Calculated properties

Calculations on LaMnRuO6 (P312, #149) with r²SCAN yield a mean atomic volume of 12.8 Å³/atom.